{"compound": "Ca2SrTi3O9", "space_group": "Amm2", "method": "DFT (r2SCAN)", "mean electron effective mass [electron masses]": 0.70}
{"compound": "Mg4ZnO5", "space_group": "R-3m", "method": "DFT-PBEsol", "mean electron effective mass [electron masses]": 0.36}
{"compound": "As2 Ga3 P1", "space_group": "Imm2, no. 44", "method": "DFT (LDA)", "mean electron effective mass [electron masses]": 0.05}
{"compound": "Ge1 O6 Si2", "space_group": "C2, no. 5", "method": "PW91", "mean electron effective mass [electron masses]": 0.57}
{"compound": "Cl4 Cu1 Ga1", "space_group": "Cmmm, no. 65", "system": "at 4 GPa", "method": "MS2", "remark": "doubtful", "mean electron effective mass [electron masses]": 0.35}
{"compound": "cesium magnesium iodide (CsMgI₃)", "space_group": "P6₃/mmc, no. 194", "method": "DFT (r2SCAN)", "remark": "doubtful", "mean electron effective mass [electron masses]": 0.59}
{"compound": "ZrSn3C4", "space_group": "P-43m", "method": "RPBE", "mean electron effective mass [electron masses]": 0.39}
{"compound": "3R-gallium selenide", "expt.": "GaSe (phase not stated): electron mass = 1.6 m_e (along c, indirect-gap conduction band minimum)", "method": "rev-vdW-DF2", "mean electron effective mass [electron masses]": 0.10}
{"compound": "HfGeO4", "space_group": "P21212", "method": "mBJ", "mean electron effective mass [electron masses]": 0.54}
{"compound": "Mo2 Se3 Te1", "space_group": "P3m1, no. 156", "method": "LDA (VWN)", "mean electron effective mass [electron masses]": 0.51}
{"compound": "Ga1 N4 Sc3", "space_group": "R3̄m, no. 166", "method": "DFT-PBE", "mean electron effective mass [electron masses]": 0.35}
{"compound": "Ga1 In1 N3 Sc1", "space_group": "Cm, no. 8", "method": "DFT-PBE", "mean electron effective mass [electron masses]": 0.20}
{"compound": "Ge1 O8 Zr3", "space_group": "R3̄m, no. 166", "method": "DFT-PBEsol", "remark": "doubtful", "mean electron effective mass [electron masses]": 1.80}
{"compound": "AlBN2", "space_group": "Pmma", "system": "at 4.5 GPa", "method": "DFT (LDA)", "mean electron effective mass [electron masses]": 0.54}
{"compound": "15R-silicon carbide", "system": "ε_biax = +1.5% in the (0001) plane, all other strains zero", "expt.": "unstrained SiC (15R, R3m): electron mass = 1 m_e", "method": "DFT-PBEsol", "mean electron effective mass [electron masses]": 0.35}
{"compound": "La1 Na1 O6 Sn2", "space_group": "Fm3̄m, no. 225", "method": "DFT (LDA)", "mean electron effective mass [electron masses]": 0.24}
{"compound": "Ge1 Si2", "space_group": "Cm, no. 8", "system": "at 4 GPa", "method": "AM05", "remark": "doubtful", "mean electron effective mass [electron masses]": 0.28}
{"compound": "Ge1 O6 Si1 Zr1", "space_group": "P2, no. 3", "system": "lattice parameters set to TiGeSiO₆ values", "method": "DFT (r2SCAN)", "mean electron effective mass [electron masses]": 0.60}
{"compound": "Ag3 P7 Sn1", "space_group": "P2₁/m, no. 11", "system": "+1% biaxial strain parallel to (001)", "method": "DFT-PBEsol", "mean electron effective mass [electron masses]": 0.33}
{"compound": "CSiO4", "space_group": "P-6m2", "method": "DFT-PBE", "mean electron effective mass [electron masses]": 0.64}
{"compound": "C2 Si1 Ti1", "space_group": "P3m1, no. 156", "method": "DFT-PBE", "mean electron effective mass [electron masses]": 0.92}
{"compound": "Ca2 Mg1 O6 Te1", "space_group": "Fm3̄m, no. 225", "method": "DFT-PBE", "mean electron effective mass [electron masses]": 0.38}
{"compound": "Sc2TaVO8", "space_group": "I-4", "system": "+3% biaxial strain in the (001) plane, other dimensions held", "method": "DFT (r2SCAN)", "remark": "doubtful", "mean electron effective mass [electron masses]": 3.77}
{"compound": "Al1 As3 Ga2", "space_group": "P3m1, no. 156", "method": "DFT-PBE", "mean electron effective mass [electron masses]": 0.04}
{"compound": "Ba3 O4 Sr1", "space_group": "Pm3̄m, no. 221", "system": "+4.5% axial strain in the [001] direction", "method": "GLLB-SC", "mean electron effective mass [electron masses]": 0.55}
{"compound": "Pb2ZrTiO6", "space_group": "P4/mmm", "system": "at 2.5 GPa", "method": "DFT (LDA)", "remark": "doubtful", "mean electron effective mass [electron masses]": 0.27}
{"compound": "Ge3SiO8", "space_group": "Cmmm", "system": "+1.5% biaxial strain in the (001) plane", "method": "TASK", "mean electron effective mass [electron masses]": 0.33}
{"compound": "Ge7Si3", "space_group": "R3m", "system": "+1.5% uniaxial strain along [0001]", "method": "DFT-PBE", "remark": "doubtful: the gap is so narrow that the bands may be inverted", "mean electron effective mass [electron masses]": 0.13}
{"compound": "Mg4 O8 Sn1 Zr1", "space_group": "P2/m, no. 10", "system": "+4.5% biaxial strain parallel to (001)", "method": "DFT (r2SCAN)", "mean electron effective mass [electron masses]": 0.41}
{"compound": "rutile-type magnesium hydride", "system": "at 8 GPa", "method": "DFT (r2SCAN)", "mean electron effective mass [electron masses]": 0.56}
{"compound": "Mo1 O6 Te1", "space_group": "P4/mbm, no. 127", "method": "DFT (r2SCAN)", "remark": "doubtful", "mean electron effective mass [electron masses]": 0.21}
{"compound": "O2 Sn1 Zn1", "space_group": "P4mm, no. 99", "system": "at 2 GPa", "method": "PBE+D3+U", "mean electron effective mass [electron masses]": 0.46}